According to DD-RSH-CAM, the Pd_W defect in monoclinic tungsten trioxide (P21/c) has a shortest Pd–O bond length, q = -3 of 1.93 angstrom and a magnitude of the Pd displacement from its lattice site for defect charge -3 of 0.20 angstrom.
According to rev-vdW-DF2//r2SCAN+rVV10, the reaction Ni(CO)4 → Ni(CO)3* + CO* (dissociative adsorption) on clean Al(111) (surface cell area 1.10 nm²) (remark: r2SCAN+rVV10 missed its lab check on barriers; the saddle may be that of another motion) has an activation barrier, largest rise from a minimum to a saddle of 0.14 eV, an E_TS relative to separated reactants of -0.35 eV, an E_a,rev of 0.48 eV and an overall kinetic barrier (largest cumulative energy climb between any state and a later one) of 0.14 eV.
According to HISS, an extra oxygen atom in an interstitial position near the boundary between Al2O3 (amorphous) and MoS2 (monolayer) (0.2 Å into the monolayer MoS2 from interface 1, bonded to 1 S at charge 0, bonded to 1 Al + 1 S at charge -2, Fermi level at the VBM of monolayer MoS2, against O2 molecules) (remark: one site in one model; includes a wider rearrangement of the stack; the defect moves or rebonds away from this site; not converged with the cell's size; not checked against measurements) has a ΔE_f, charge state 0 of -0.57 eV.
According to LAK on r2SCAN geometries, a Ga atom (bonded to 5 O; to 4 O without the defect; 3.79 Å from the defect) at interstitial H (charge -1; as H on metal; nearest metals Ga at 1.5 Å, Zn at 2.1 Å, Ga at 2.7 Å, Zn at 2.9 Å and Ga at 3.1 Å) in amorphous gallium-zinc oxide (1:1 Ga:Zn) (remark: such values missed their lab check; a learned potential made the glass; usually not the lowest form at this charge) has a gallium-71 quadrupolar coupling C_Q of -6.2 MHz.
According to r2SCAN-D4/SMD//B3LYP-D4, the oxidation of the Si-Si bond in the silicon cluster model Si(SiH3)F2-SiH3 by H2O2 in aqueous solution (4 additional explicit water molecules, 1 M etchant, stepwise oxidation) (remark: this method missed its lab check) has a G_rel of the reactant complex (RC) at 25 °C, with the infinitely separated reactants set to zero of 24.3 kJ/mol, a free energy of TS1 (Si–O formation with H transfer) relative to the isolated reactants at 25 °C of 23.2 kJ/mol, a G_rel of the intermediate (adduct, 25 °C, separated reactants as reference) of 22.4 kJ/mol, a second transition-state free energy at 25 °C for silicon–oxygen bond formation with hydrogen transfer and cleavage of the Si–Si and O–O bonds, referenced to infinitely separated reactants of 14.3 kJ/mol and a free energy of the product complex with respect to the isolated reactants at 25 °C of -515.2 kJ/mol.
According to optB86b-vdW, bilayer α-In2Se3-type In2S3 with neither fourfold side at the interface, sliding from AbBcA BaCcB to AbBcA CbAaC stacking (layers pressed together at 2 GPa, registry given from bottom to top, anions as capital letters) (remark: not checked against measurements; a layer's own planes slip at some shifts, so it may keep its form only by symmetry) has a lattice const. (fixed to the 1L value) of 3.882 angstrom, a change in the potential step ΔV = V(vacuum above) − V(vacuum below) of -37.3 mV and a reversible 2D polarisation P_⊥ (half the absolute change in perpendicular dipole moment per unit area) of 0.165 pC/m.
According to rev-vdW-DF2, the band of the Si-Cl stretch of Cl bonded to Si (2 modes per cell) at the reacting site after the step HfCl3* → HfCl2* + Cl* (earlier: HfCl4 dissociates at its bond to Cl) on clean p(2×2)-reconstructed Si(100) surface with asymmetric dimers (1.2 nm² supercell) (remark: the product may have lower forms) has a harmonic band position averaged over modes with intensities as weights of 493 1/cm.
At the PBEsol + harmonic transition-state theory on rescaled r2SCAN geometries and vibrations level, bromine diffusing interstitially in cubic cobalt monosilicide (P213) (Br displaces a lattice Co atom and takes its site en route, Br2 pressure of 1 bar, dilute-solution approximation, compound formation neglected) (remark: not checked against measurements; the small cell strains the interstitial, raising its energy; the small cell strains the saddle, raising its energy; one saddle of the network is mostly a move of host atoms, with an assumed prefactor; an unconverged hop may be higher) shows a common logarithm of the permeability coefficient in atoms per metre per second at 100 °C of -135.1, a common logarithm of the permeability coefficient in atoms per metre per second at 400 °C of -67.4 and a common logarithm of the permeability coefficient in atoms per metre per second at 800 °C of -36.0.
According to PBEsol ΔSCF on r2SCAN+rVV10 geometries, a surface Al atom (bonded to 5 O, and to Cl of the adsorbate; 0.1 Å below the adsorbate-free surface's top heavy atom) beside reacted HCl (split into Cl (on Al) and H (on O)) on pristine α-Al2O3(1-102) (θ = 0.82 nm⁻²) (remark: its lab check passed, but had no case like this; its calibration, in a metal, may not carry over; other products may be lower) has a binding energy E_b of the aluminum 2p3/2 level with respect to the vacuum level of the surface without adsorbates (calibrated to one measured line) of 79.03 eV.
At the BEEF-vdW on rescaled rev-vdW-DF2 geometries level, S_Si in ScSi(010) (Sc-terminated, site depth 2.1 Å) (unit-cell axes c < a < b) (remark: the same calculation in rev-vdW-DF2 missed its lab check on pure metals; run without spin, though it may be magnetic) shows a S-for-Si substitutional energy with μ(S) = E(H2S, gas) − E(H2, gas) and μ(Si) = E(solid Si) per atom of -0.68 eV.
At the RPBE on rescaled r2SCAN geometries level, a freestanding 2.43 nm thick membrane with (010) surface orientation, made of orthorhombic hafnium disilicide (Cmcm) ([100] transport at 300 K, 16 atomic layers, two Si-terminated surfaces with an as-cut outer Si–Hf interlayer distance of 2.10 Å) (remark: not checked against measurements) shows a conductance per unit width in the ballistic limit of 13.5 G₀/nm, a ballistic conductance per unit cross-sectional area of 0.425 ×10¹⁵ S/m², a (G_bal/A)/(G_bal/A)_bulk of 1.12 and a conductivity ratio σ/σ_bulk assuming equal, constant relaxation times of 0.993.
According to DFT-r2SCAN, the 60 Ga atoms in amorphous indium-gallium oxide (1:5 In:Ga) (quenched sample no. 7, free of defects) (remark: such values missed their lab check; a learned potential made the glass) has an absolute gallium-71 quadrupolar coupling C_Q averaged over all gallium atoms of 16.9 MHz, a mean absolute ⁷¹Ga quadrupolar coupling constant C_Q over the 26 sites coordinated by 4 O atoms of 18.1 MHz, a mean absolute ⁷¹Ga quadrupolar coupling constant C_Q over the 29 sites coordinated by 5 O atoms of 16.2 MHz and a mean absolute ⁷¹Ga quadrupolar coupling constant C_Q over the 5 sites coordinated by 6 O atoms of 14.6 MHz.
According to PBEsol at r2SCAN's lattice, a nearest-neighbor V_Ga–O_P pair in zincblende gallium phosphide (F-43m) (charge -2, C3v symmetry, local vibrational mode: the 2nd highest of 2, in a phonon gap) (remark: its lab check passed, but had no case like this; the cell may be too small) has a harmonic wavenumber for a supercell of 64 lattice sites with single-k-point sampling of 273 1/cm.
At the DD-RSH-CAM level, the B_O defect in cubic lanthanum oxide (Ia-3) shows a shortest B–La bond length, q = -3 of 2.44 angstrom and a magnitude of the B displacement from its lattice site for defect charge -3 of 0.43 angstrom.
According to ωB97M-V/SMD//B3LYP-D4, the first transition state in the aqueous cleavage of the Si-O bond of Si(OH)F2-OSiH3 (a cluster model of SiO2) by acid hydrolysis with H3O⁺ (6 further explicit waters, etchant at 1 mol/L, associative path; at this point: Si-O forms) has a Wiberg bond index (WBI) for the Si-O bond to the departing group of 0.73, an IAO partial charge of the central Si of 2.01 e, a charge of the departing O atom in the intrinsic atomic orbital basis of -1.01 e and a Wiberg index for the partially formed Si-O bond of 0.21.
According to transition-state theory on r2SCAN+rVV10, the reaction Si-O + HBr → Si-Br + H-O of one molecule with one Si-O bond in amorphous SiO_x (x = 1.75) in a supercell of composition Si40O70 (a single typical 1.62 Å bond between the attacked Si (bound to 4 O) and the leaving O (bound to 2 Si, bond angle 127°)) (remark: not checked against measurements; the glass is a bond-switching model; rough, as the saddle's unstable mode wasn't resolved; the attacked bond doesn't fully break; no tunnelling or back reaction) has a pre-exponential factor including the ZPE term at 25 °C (log10 of the value in s⁻¹) of 10.9, a base-10 logarithm of the unimolecular rate constant in s⁻¹ for reaction of the pre-reactive complex at 400 °C of -2.0, a reaction rate per bond at 400 °C in equilibrium with a gas reservoir at 1 bar (log10 of the value in s⁻¹) of -8.2, a pre-exponential factor including the ZPE term at 400 °C (log10 of the value in s⁻¹) of 11.3, a base-10 logarithm of the unimolecular rate constant in s⁻¹ for reaction of the pre-reactive complex at 900 °C of 3.8 and a reaction rate per bond at 900 °C in equilibrium with a gas reservoir at 1 bar (log10 of the value in s⁻¹) of -2.6.
According to DFT-PBEsol, the band of the umbrella of CH3 bonded to three Ru (one mode per cell) at the reacting site after the step InMe3 → InMe2* + Me* on bare Ru(0001) (1.0 nm² cell) (remark: such values missed their lab check in r2SCAN+rVV10; the product may have lower forms) has a band position (harmonic approximation) of 1141 1/cm.
According to r2SCAN on HSE06 geometries, a nearest-neighbor Ti_Hf–Mg_Hf pair in monoclinic hafnium oxide (P21/c) (charge -1, spin 1/2, about C1 symmetry, nucleus: O with 2 Hf at 2.01 to 2.02 Å and 1 Mg at 2.09 Å, 2.7 Å from the atom with the most spin) (remark: this charge is never the stable one) has a C_Q(¹⁷O) of 1.49 MHz and a local spin population from Voronoi analysis of 0.071 electrons.
At the DFT-PBEsol level, the band of the O-H stretch of weakly hydrogen-bonded OH bonded to Si (3 modes per cell) at the reacting site after the step O-SiMe3* + Si2Cl6 → O-Si(SiCl3)Cl2* + SiMe3Cl (earlier: SiMe3(NMe2) binds at O-H and loses NMe2 as HNMe2; SiCl3 = trichlorosilyl) on (101) surface of α-cristobalite SiO2 with 4.9 Q³ silanols/nm² (1.6 nm² supercell) (remark: not checked against measurements; the product may have lower forms) shows a per-cell infrared absorption intensity for light polarized normal to the surface of 120 km/mol.
According to DFT-r2SCAN, an O atom (bonded to 2 Ga; to 2 In and 2 Ga without the defect; 2.70 Å from the defect) at an O vacancy with one H 2.9 Å away (charge -1; as H on metal; the missing O was bonded to 2 In and 2 Ga; the metals nearest to the vacant site are Zn at 0.9 Å, In at 2.2 Å, In at 2.4 Å, Ga at 2.6 Å and Zn at 3.4 Å) in non-crystalline In–Ga–Zn oxide with [In]:[Ga]:[Zn] = 2:3:1 (remark: such values missed their lab check; a learned potential made the glass; metals trap two of the electrons, and in HSE06 such forms are almost never as stable as charge +1) has an electric quadrupole coupling constant C_Q of the O-17 nucleus of -4.17 MHz and a quadrupolar asymmetry parameter η_Q of 0.77.
According to harmonic transition-state theory on rev-vdW-DF2, SiH2I2(ads) → SiHI2(ads) + H(ads) on TiSi2(111) (C54 phase, Si termination, Cl precoverage 10.3 nm⁻²) (1.36 nm² surface supercell) (remark: this method missed its lab check on clean surfaces' barriers; the surface itself rearranges; the layer rearranges into a lower form than its reference; the layer has a lower arrangement that the search missed; counts from the reactant's rearranged layer; may include a further rebuilding of the surface; the barrier may be too low, as DFT didn't follow the whole path) has a log10 of the forward rate constant in s⁻¹ at 200 °C of -2.7, a log10 of the forward rate constant in s⁻¹ at 300 °C of 0.1 and a log10 of the forward rate constant in s⁻¹ at 400 °C of 2.0.
At the DFT-r2SCAN level, an O atom (bonded to 3 In and 1 Zn; 3.71 Å from the defect) at an O vacancy holding one H (charge -1; as H on metal; the missing O was bonded to 2 In and 2 Zn; nearest metals Zn at 1.8 Å, In at 1.8 Å, Zn at 2.3 Å, In at 2.3 Å and Zn at 3.3 Å) in amorphous In-Zn oxide (In:Zn = 2:1) (remark: such values missed their lab check; a learned potential made the glass; the structure isn't a minimum in HSE06; it may ionize in a larger cell; metals trap two of the electrons, and in HSE06 such forms are almost never as stable as charge +1) shows an electric quadrupole coupling constant C_Q of the O-17 nucleus of 2.81 MHz and a quadrupolar asymmetry parameter η_Q of 0.50.
At the ωB97M-V/SMD//B3LYP-D4 level, the aqueous oxidation of the Si-Si bond of Si(OH)3-SiH2F (a cluster model of silicon) by HO2⁻ (3 further explicit waters, etchant at 1 mol/L, multistep oxidation) (remark: this method missed its lab check) shows an electronic complexation energy (reactant complex minus separated reactants) of -91.6 kJ/mol, an electronic energy of the first transition structure (Si–O formation accompanied by H transfer) measured from the reactants at infinite separation of -71.0 kJ/mol, a bond-intact intermediate electronic energy relative to separated reactants of -118.5 kJ/mol, an electronic energy of the second transition state relative to the separated reactants (Si-O forms, Si-Si breaks, O-O breaks and 3 H transfers) of -76.7 kJ/mol and an E_elec(PC) rel. to isolated reactants of -694.8 kJ/mol.
According to DFT-r2SCAN, F on O's site next to Y on Zr's site in monoclinic ZrO2 (P21/c) (charge 0, on the O site with 3 Zr at 2.05 to 2.16 Å, atom: F with 2 Zr at 2.13 to 2.27 Å, 1 Y at 2.24 Å and 4 O at 2.51 to 2.76 Å, part of the defect) has a net Bader charge on F in the ground state of -0.81 e.
At the DFT-r2SCAN level, an H atom (neighbours Zn at 1.74 Å (which has 4 O), In at 1.94 Å (4 O); nearest O at 2.72 and 2.81 Å) at an O vacancy holding one H (charge 0; as H on metal; the missing O was bonded to 2 In, 1 Ga and 1 Zn; nearest metals Zn at 1.9 Å, Ga at 2.0 Å, In at 2.5 Å, In at 3.0 Å and In at 3.6 Å) in non-crystalline In–Ga–Zn oxide with [In]:[Ga]:[Zn] = 3:2:1 (remark: not checked against measurements; a learned potential made the glass; it may ionize in a larger cell; this form is never the stable one in HSE06) shows an isotropic part of the ¹H hyperfine tensor of 94 MHz, a smallest-magnitude principal value of the ¹H hyperfine tensor of 89.0 MHz, a principal hyperfine parameter A_ii of ¹H (second largest in magnitude) of 90.0 MHz and a principal hyperfine parameter A_ii of ¹H (largest in magnitude) of 102 MHz.
According to DFT-r2SCAN, Cl trapped at a vacancy of N in Ti2CN (I41/amd) (Cl next to 6 Ti and 8 C and 4 N) has a Cl Bader charge of -0.86 e and a chlorine atomic volume V from Bader partitioning of 15.2 Å³.
At the ωB97M-V/C-PCM//B3LYP-D4 level, the aqueous cleavage of the Si-O bond of Si(OSiH3)2(O⁻)-OSiH3 (a cluster model of SiO2 in an alkali) by acid hydrolysis with H3O⁺ (microsolvated by 3 extra waters, 1 mol/L etchant, associative route) (remark: this method missed its lab check) shows a G_rel of the reactant complex (RC) at 25 °C, with the infinitely separated reactants set to zero of -81.0 kJ/mol, a relative Gibbs energy of intermediate 1 (adduct, 25 °C, separated reactants = 0) of -45.7 kJ/mol, a free energy of intermediate 2 (an adduct) with respect to the isolated reactants at 25 °C of -11.0 kJ/mol, a relative free energy ΔG of the adduct INT3 at 25 °C with the separated reactants as reference of -28.9 kJ/mol, a Gibbs free energy of the fourth transition state (Si-O bond cleavage) relative to the separated reactants at 25 °C of -27.4 kJ/mol and a free energy of the product complex with respect to the isolated reactants at 25 °C of -72.0 kJ/mol.
According to LAK on r2SCAN geometries, GaP (F-43m) with Te on 3.12% of the P sites (7.7×10²⁰ cm⁻³) (periodic array of neutral dopants, at the undoped r2SCAN lattice, no spin-orbit coupling) (remark: the same calculation in HSE06 missed its lab check; the sampled k-points may miss some valleys) has an optical mass of the pristine host at the same free-electron density with compensating jellium of 0.443 m_e and an unscreened plasma frequency of the undoped host with the same number of electrons in a jellium background of 1.55 eV.
According to DFT-r2SCAN, vacancy-assisted palladium migration in hexagonal vanadium aluminum carbide (P63/mmc) (substitutional on the Al site, paired with V_Al) has a magnetic moment of Pd at the transition state of 0 μB, a relaxation volume at the saddle point of 1.9 Å³, a nearest palladium-aluminum distance at the transition state of 2.40 angstrom and a nearest palladium-vanadium distance at the transition state of 2.49 angstrom.
At the DFT-HSE06 level, interstitial O near the interface of SiO2 on Si0.75Ge0.25(001) strained to Si (depth 1.8 Å in Si0.75Ge0.25 (interface 1), 2-fold Si coordination for q = 0, 2-fold for q = -2) (remark: one site in one model; its depth differs with its charge) shows a spin-only total magnetic moment of the supercell, charge state -2 of 0.00 μB, a nearest-neighbour distance of the O atom (O–Si), q = -2 of 1.670 angstrom and a net atomic charge on the O atom from IAO population analysis, charge state -2 of -0.96 e.
At the DFT-r2SCAN level, Ta self-diffusion along the Σ7 (321)[-111] symmetric tilt grain boundary in bcc Ta (remark: this method missed its lab check; metastable, as the host can rebuild around the defect) shows an activation energy for Ta self-interstitial migration along [-111] of 0.54 eV.
According to PW6B95-D3(BJ)//ωB97X-D3(BJ), the reactant complex of the gas-phase protolysis Ta((CH3)3CN)(N(CH3)2)3 + HCOOH → Ta((CH3)3CN)(N(CH3)2)2(HCOO) + HN(CH3)2 (in the singlet electronic state) (remark: not checked against measurements) has an enthalpy change from the free reactants at 298 K of -38.0 kJ/mol.